Calculated properties

Crystal  Symmetry  Theory  Heat of formation [eV atom⁻¹]
ordered CrS1.5Se0.5  P3m1  r2SCAN+D3(BJ)  -0.63
Ta6W5Mo  Immm  MACE-MPA-0 (machine-learned potential)  -0.12